DFT results

GGA-PBEsol gives TaIrCu2 (space group I4/mmm) (remark: without LO-TO splitting) a top optical phonon of 235 cm⁻¹.
r²SCAN+rVV10 predicts that Li2Sr2BrCl5 (space group P1) (with the lattice vectors of Li2Ca2BrCl5) has a calculated smallest direct gap of 5.676 eV.
rVV10 gives Na2ScO6Cl (space group R-3) an energy of formation of -1.16 eV per atom.
rMS-RPBEl gives BaTaO3 (space group Pm-3m) a volume of 13.9 Å³ per atom.
r²SCAN+D3(BJ) predicts that ZrS3 (space group P21/m) (+2% uniaxial strain along [100], other dimensions held) has a lowest optical phonon at the zone centre (negative if imaginary) of 81.34 cm⁻¹.
PBE0 predicts that Zn4InGaO7 (space group P63/mmc) (ε_biax = -1.2% in the (11-20) plane) has a calculated band gap of 3.52 eV. In experiments on Zn4InGaO7 (amorphous), the optical gap is 2.85 eV (298 K, nominal target composition, film Zn content differs, Tauc plot).
PET-OMat-S (machine-learned potential) predicts that Hf2NiGa3 (space group R-3m) has an energy of formation of -0.48 eV per atom.
MACE-MPA-0 (machine-learned potential) predicts that Li3Ru (space group P63/mmc) has a volume of 14.3 Å³ per atom.